Simulation summary

Within HSE, a •N=Si2 center near the Si3N4 interface with polar Al0.25Ga0.75N surfaces (2.6 Å into the amorphous Si3N4 from interface 2, the N face, (000-1), of Al0.25Ga0.75N against Si3N4) (remark: one site in one model; this method missed its lab check) is found to have an E(+1/0) − EV, with EV of Al0.25Ga0.75N of 2.15 eV and an E(0/-1) − EV, with EV of Al0.25Ga0.75N of 2.17 eV.